DFT results

When diffusion of the pair of substitutional P and a vacancy on Si sites along the (103)[010] symmetric tilt grain boundary in C11b WSi2 is calculated with RPBE (remark: not checked against measurements), the energy of the defect at the boundary minus that of the same defect in bulk WSi₂ is -1.05 eV.